DFT results

[LAK] tetragonal OsCuC5N6O in I4mm, no. 107: magnetic moment per atom = 0.07 μB/atom
[SG4] orthorhombic HgMg2Te3 in Imm2, no. 44: mean atomic volume = 33.7 Å³/atom
[EV93] triclinic Zr3SnSe6Te2 in P1, no. 1, at 3 GPa: computed VBM–CBM gap = 0.00 eV
[rVV10] rhombohedral BiSbSeTe2 in R3m, no. 160: min. optical phonon freq. at Γ (imag. as negative) = 18.59 cm-1
[vdW-DF3-opt1] Hg4Zn4Se7Te in P3m1: computed VBM–CBM gap = 0.00 eV
[MACE-MPA-0 (machine-learned potential)] Ta5VAg2 in P-4m2: compression modulus = 149 GPa
[r2SCAN+SOC] trigonal Cs2UI6 in P-3m1, no. 164 (remark: doubtful): density of states N(E) averaged over approximately EF ± 0.2 eV = 0.465 states/eV per atom
[BEEF-vdW] tetragonal Rb2CdPbTe4 in I-42m, no. 121: elastic stiffness constant C44 = 5.10 GPa, Poisson's ratio (Voigt–Reuss–Hill average) = 0.282, vL (polycrystal) = 2.159 km/s, polycrystalline transverse sound velocity = 1.190 km/s, Debye temperature ΘD from the average sound velocity = 115.5 K
[r2SCAN+D3(BJ)] orthorhombic B2NP in Pmma, no. 51: lattice parameter a = 6.930 Å, b-axis lattice constant = 2.821 Å, lattice constant c = 5.024 Å, volumetric mass density = 2.252 g/cm³, mean nearest-neighbour distance = 1.555 Å
[LDA] triclinic C14H6Br2O2 in P-1, no. 2, at 8 GPa (remark: doubtful): me* = 1.47 m₀
[r2SCAN] tetragonal Co2CuAl3 in P4/mmm, no. 123, +1.5% biaxial strain in the (100) plane: lattice constant c = 8.994 Å, volumetric mass density = 6.051 g/cm³, mean nearest-neighbour distance = 2.478 Å, smallest first-neighbour distance of cobalt = 2.454 Å, longest center-to-vertex distance in the Co coordination polyhedron = 2.470 Å, relative change in the (100) interplanar spacing = -1.153 %
[r2SCAN] NiN4H6O4 in C2/m, at 4 GPa: absorption edge at α = 10 μm⁻¹ = 2.646 eV, optical reflectivity at a wavelength of 589 nm = 15.50 %, real refractive index (589 nm) = 2.291, absorption index k at 589 nm = 0.118, real refractive index (193 nm) = 0.789, absorption index k at 193 nm = 1.236
[HSE06] tetragonal Zn2HgS2Te in I-4m2, no. 119: computed VBM–CBM gap = 1.34 eV
[r2SCAN] In2Ga3P5 in Imm2: orientationally averaged effective hole mass (harmonic average) = 0.243 m₀
[SOGGA11] L12 TiCo3, +0.8% uniaxial strain along [111]: computed VBM–CBM gap = 0.00 eV
[HSE06] triclinic Mg2MnN3 in P-1, no. 2: maximum local spin moment = 1.709 Bohr magnetons
[PBEsol+SOC] cubic UAs in Pm-3m, no. 221: density of states N(E) averaged over approximately EF ± 0.2 eV = 2.491 states/eV per atom, maximum local spin moment = 2.126 Bohr magnetons, maximum absolute local orbital moment = 1.777 Bohr magnetons [measured: UAs (Fm-3m): ordered moment 1.89 μB (for U)]
[TASK] rhombohedral Rb3SbSeTe3 in R3m, no. 160: orientationally averaged effective hole mass (harmonic average) = 1.213 m₀
[HSE06] tetragonal Cd4HgSeTe4 in I4mm, no. 107: E_f = -0.35 eV per atom
[SevenNet-0 (machine-learned potential)] CaInAlSe4 in I-4 (remark: doubtful: it relaxed to a cell whose proportions differ from the given one's by over 8%): compression modulus = 21 GPa
[LDA] tetragonal HfIrFeB2 in I-4m2, no. 119: mean atomic volume = 10.9 Å³/atom
[EAM (force field)] tetragonal Ta2Au9Ni in P4/mmm, no. 123 (remark: doubtful: it relaxed to a cell whose proportions differ from the given one's by over 8%): elastic stiffness constant C11 = 148.1 GPa, elastic stiffness constant C12 = 166.4 GPa, elastic stiffness constant C13 = 153.9 GPa, elastic stiffness constant C33 = 167.0 GPa, elastic stiffness constant C44 = 44.27 GPa
[HSE06] orthorhombic CaCo2O3 in Cmmm, no. 65 (remark: doubtful: the run may have ended in a false, metastable or unconverged electronic or spin state): computed VBM–CBM gap = 0.00 eV
[PET-OMat-S (machine-learned potential)] tetragonal Sr3Hf2S7 in I4/mmm, no. 139: min. optical phonon freq. at Γ (imag. as negative) = -61.12 cm-1